With DFT (PBEsol), we obtain for RuPdZnGa [F-43m] a resistivity at 300 K of 4.5 μΩ cm.

Calculations on bcc Ta (ε_biax = -1% in the (111) plane) with DFT (PBEsol) yield a resistivity at 300 K of 12.4 μΩ cm. In experiments on unstrained Ta (bcc, Im-3m), the resistivity is 12.45 μΩ cm (298 K).

Calculations on hexagonal HfPd2Zn [P6_3/mmc, hexagonal] with r2SCAN meta-GGA yield a resistivity at 300 K of 17.9 μΩ cm.

Calculations on tetragonal Cu2Sn [P4/nmm, tetragonal] with DFT (PBEsol) yield a resistivity at 300 K of 6.0 μΩ cm.

Calculations on Ca2AgZn3 [R-3m] with r2SCAN meta-GGA yield a resistivity at 300 K of 14.6 μΩ cm.

Calculations on hexagonal B4TiV [P6/mmm, hexagonal] with r2SCAN meta-GGA yield a resistivity at 300 K of 8.0 μΩ cm.

Calculations on tetragonal CuPdSnZn [I-4m2, tetragonal] with r2SCAN meta-GGA yield a resistivity at 300 K of 12.1 μΩ cm.

Calculations on WIr [P4/mmm] with r2SCAN meta-GGA yield a resistivity at 300 K of 7.7 μΩ cm.

With r2SCAN meta-GGA, we obtain for orthorhombic GaHfV [Imma, orthorhombic] a resistivity at 300 K of 79.3 μΩ cm.

With r2SCAN meta-GGA, we obtain for orthorhombic CNTi2W2 [Imm2, orthorhombic] a resistivity at 300 K of 51.3 μΩ cm.

Calculations on rhombohedral Ge2HfTi [R-3m, rhombohedral] with DFT (PBEsol) yield a resistivity at 300 K of 42.6 μΩ cm.

With r2SCAN meta-GGA, we obtain for orthorhombic MoW [Cmmm, orthorhombic] a resistivity at 300 K of 5.3 μΩ cm.

Calculations on alpha-P2W (+1.8% shear deformation between [100] and [010]) with DFT (PBEsol) yield a resistivity at 300 K of 45.4 μΩ cm.

Calculations on monoclinic BNi2 [C2/m, monoclinic] with DFT (PBEsol) yield a resistivity at 300 K of 8.5 μΩ cm. Experiment gives BNi2 (I4/mcm) a resistivity of 14 μΩ cm (298 K).

With DFT (PBEsol), we obtain for monoclinic Al2CdZn4 [C2/m, monoclinic] a resistivity at 300 K of 10.9 μΩ cm.

Calculations on tetragonal BaCa2LaPt [P4/mmm, tetragonal] (same cell size and shape as BaSrCa2Pt) with DFT (PBEsol) yield a resistivity at 300 K of 48.2 μΩ cm.

With r2SCAN meta-GGA, we obtain for orthorhombic CLaZr [Pmmn, orthorhombic] a resistivity at 300 K of 59.5 μΩ cm.

With DFT (PBEsol), we obtain for cubic LiMoTiZr [F-43m, cubic] a resistivity at 300 K of 24.5 μΩ cm.

Calculations on W5Al [Cmmm] with DFT (PBEsol) yield a resistivity at 300 K of 55.7 μΩ cm.

Calculations on Ir2AlGa [Fm-3m] with DFT (PBEsol) yield a resistivity at 300 K of 8.4 μΩ cm.

Calculations on TaNbN2 [P-6] (on the lattice of TaWN2) with DFT (PBEsol) yield a resistivity at 300 K of 15.5 μΩ cm.

With DFT (PBEsol), we obtain for cubic IrMg2Pd [Fm-3m, cubic] a resistivity at 300 K of 3.5 μΩ cm.

Calculations on TaRhP [P-62m] with r2SCAN meta-GGA yield a resistivity at 300 K of 100.2 μΩ cm.

With r2SCAN meta-GGA, we obtain for hexagonal MoP [P-6m2, hexagonal] (+1.5% shear deformation between [11-20] and [1-100]) a resistivity at 300 K of 11.2 μΩ cm.